First-principles data

| crystal | system | method | remark | result |
|---|---|---|---|---|
| chlorinated α-Al2O3(0001) with 5.1 terminal Cl/nm² and 5.1 bridging OH/nm² | reaction O-H* + ZnEt2 → O-ZnEt* + C2H6 (first ligand exchange), periodic surface cell, 1.37 nm² | RPBE//r²SCAN+rVV10 | r2SCAN+rVV10 missed its lab check on barriers; a lower path may exist | E_a from the adsorbed state 1.15 eV; relative energy of the transition state (zero = separated reactants) 2.06 eV; E_b,rev from an intermediate state 3.28 eV; effective energy barrier including the desorption step (largest climb from any state to any later state) 2.06 eV |
| (10-10) face of GaN with one F adsorbed on each topmost Ga site and one H on each topmost N site | etch step *GaF + HF(g) → *GaF-F + H (on 1 N) (HF splitting its H-F bond), supercell cross-section 0.99 nm² | HSE06-D3(BJ)//r²SCAN+rVV10 | not checked against measurements; a higher saddle may lie on the way; the saddle covers only a later part of the step | E_a (from the adsorbed state) 1.95 eV; transition state energy E_TS referenced to the free reactants 1.41 eV |
| hydroxylated m-ZrO2(-111), OH_br density = 4.5 nm⁻² (br = bridging) | reaction O-H* + O-ZrBr3* → (O)2ZrBr2* + HBr (later ligand exchange; following O-H* + ZrBr4 → O-ZrBr3* + HBr; the grafted Zr is bonded to two O and one OH of the surface), periodic surface cell, 1.33 nm² | RPBE//r²SCAN+rVV10 | r2SCAN+rVV10 missed its lab check on barriers; may be largely strain; the saddle may be that of another motion | activation energy referenced to an intermediate 1.35 eV; E_b,rev from an intermediate state 1.38 eV; effective energy barrier including the desorption step (largest climb from any state to any later state) 1.40 eV |
| Si0.5Ge0.5(100)-(2×1), with one H on each dimer atom | etch step (*Ge)(*Si)GeF2 + HF(g) + H2O(g) → (*Ge)GeF3 + *SiH + H2O(g) (HF breaking the Ge-Si back bond, with H2O as the proton's relay; once the site has reacted with 1 HF), at the Ge that starts bonded to F at 1.75, F at 1.77, Si at 2.39 and Ge at 2.43 Å, whose 2.39 Å bond breaks, 1.22 nm² cell | RPBE//r²SCAN+rVV10 | r2SCAN+rVV10 missed its lab check on barriers; a lower path may exist; one random arrangement of the alloy | E_a (from the adsorbed state) 2.00 eV; transition state energy E_TS referenced to the free reactants 1.70 eV; reverse barrier from the adsorbed products 1.46 eV |
| otherwise H-covered Ge(001)-2×1 | reaction Br* + H* → HBr(g) (recombinative desorption) at the two atoms of one dimer (Ge-Br and Sn-H), 2.56 nm² cell | HSE06-D3(BJ)//r²SCAN+rVV10 | r2SCAN+rVV10 missed its lab check on barriers; no saddle was found | activation energy E_a 1.94 eV |
| SiO2(101) (α-cristobalite, 4.9 single silanols/nm²) | reaction Zn-O-H* + InMe3 → Zn-O-InMe2* + CH4 (next cycle's ligand exchange; following O-H* + ZnMe2 → O-ZnMe* + CH4 and then O-ZnMe* + H2O → O-Zn(OH)* + CH4; the grafted Zn is bonded to one O and one OH of the surface), slab area 1.63 nm² per cell | rev-vdW-DF2//r²SCAN+rVV10 | r2SCAN+rVV10 missed its lab check on barriers; a lower path may exist | activation energy E_a measured from the adsorbed state 0.77 eV; transition state energy E_TS referenced to the non-interacting reactants -0.08 eV |
| amorphous phase of SrTiO3 | reaction Ti-O + NH3 → Ti-NH2 + H-O of one molecule with one Ti-O bond, at the bond with the lowest TS energy found | rev-vdW-DF2 on r²SCAN+rVV10 geometries | barely checked against measurements; a learned potential made the glass; probably about 0.2 eV too low, to judge by coupled cluster on molecules; the search is unsure in glasses with a metal; the attacked bond doesn't fully break | barrier height from the molecule's lowest-energy configuration adjacent to the bond 0.18 eV |
| amorphous phase of La2Si2O7 | reaction La-O + H2 → La-H + H-O of one molecule with one La-O bond, at one representative 2.43 Å La–O bond, attacked La coordinated by 8 O, leaving O by 1 Si and 2 La at 108° and 157° to that bond | r²SCAN on r²SCAN+rVV10 geometries | barely checked against measurements; a learned potential made the glass; other bonds change too; probably about 0.2 eV too low, to judge by coupled cluster on molecules; the search is unsure in glasses with a metal; includes the molecule's move from another atom, where it may react more easily; the attacked bond doesn't fully break | barrier height from the molecule's lowest-energy configuration adjacent to the bond 1.50 eV |
| clean InP(110) surface | reaction CBr4(g) → CBr3* + Br* (dissociative adsorption; CBr3 goes to the P atom and Br to the In atom) at two top atoms that face each other across a trough (bare In and bare P), periodic surface cell, 1.47 nm² | rev-vdW-DF2//r²SCAN+rVV10 | r2SCAN+rVV10 missed its lab check on barriers; its electronic state is in doubt | E_a from the adsorbed state 0.71 eV; relative energy of the transition state (zero = separated reactants) 0.05 eV; overall energy barrier (largest rise from any state to a later one) 0.71 eV |
| hydroxylated β-Ga2O3(010) with 5.8 terminal and 5.8 bridging OH/nm² | reaction O-H* + GaBr3 → O-GaBr2* + HBr (first ligand exchange), periodic surface cell, 1.37 nm² | rev-vdW-DF2//r²SCAN+rVV10 | r2SCAN+rVV10 missed its lab check on barriers; a lower path may exist; the saddle may be that of another motion | activation barrier, largest rise from a minimum to a saddle 0.85 eV; relative energy of the transition state (zero = separated reactants) -0.70 eV; E_b,rev from an intermediate state 0.76 eV |
| bare zinc-blende ZnS(110) | etch step HCl(g) → Cl (on 1 Zn) + H (on 1 S), with the surface's Zn-S parted (HCl splitting its H-Cl bond, starting over Zn and S), 1.22 nm² cell | RPBE//r²SCAN+rVV10 | not checked against measurements; a lower path may exist | E_a (from the adsorbed state) 0.58 eV; transition state energy E_TS referenced to the free reactants 0.50 eV; reverse activation energy 0.28 eV |
| β-Si3N4(0001) (OH: 6.0 nm⁻², NH: 6.0 nm⁻²) | etch step (*N)SiF3 + HF(g) + H2O(g) → *NH + H2O(g) + SiF4(g) (HF breaking the last Si-N back bond, with H2O as the proton's relay; once the site has reacted with 2 HF), supercell cross-section 1.50 nm² | HSE06-D3(BJ)//r²SCAN+rVV10 | r2SCAN+rVV10 missed its lab check on barriers; the adsorbed state has already changed a bond; the reference surface relaxed to a lower form; the surface is metastable, as it has a lower form | E_a (from the adsorbed state) 1.53 eV |
| AlN(10-10) passivated with one NH2 group per top-layer Al and one H atom per top-layer N | reaction N-AlMe2* + NH2 → N-AlMe(CH2)* + NH3 (hydrogen abstraction by a radical; following N-H* + AlMe3 → N-AlMe2* + CH4; the grafted Al is bonded to one N and one NH2 of the surface), slab area 0.93 nm² per cell | r²SCAN+rVV10 | not checked against measurements | activation energy E_a measured from the adsorbed state 0.32 eV |
| uncovered Ta(110) surface | reaction Me* + H* → CH4 (ligand's removal by adsorbed hydrogen; following CH4 → Me* + H*), periodic surface cell, 1.23 nm² | rev-vdW-DF2//r²SCAN+rVV10 | not checked against measurements | activation energy E_a 1.90 eV; reverse barrier from the adsorbed products 0.67 eV |
| biaxially strained (−1.5%) clean Si(001)-(2×1) | reaction Sn (adatom) + Si (top layer) → Sn (top layer) + Si (adatom) (an adatom's exchange into the top layer), periodic surface cell, 2.29 nm² | rev-vdW-DF2//r²SCAN+rVV10 | not checked against measurements; a bare dimer is flat rather than buckled in some state; a spin crossing wasn't calculated; its electronic state is in doubt | activation barrier, largest rise from a minimum to a saddle 1.23 eV |
| pristine InAs(110) | etch step *In + *AsH2 + HBr(g) → *In-Br + AsH3(g) (HBr turning AsH2 into AsH3; once the site has reacted with 2 HBr), supercell cross-section 1.57 nm² | RPBE//r²SCAN+rVV10 | not checked against measurements; a higher saddle may lie on the way; a lower path may exist; the saddle covers only a later part of the step | E_a (from the adsorbed state) 0.55 eV; transition state energy E_TS referenced to the free reactants 0.60 eV |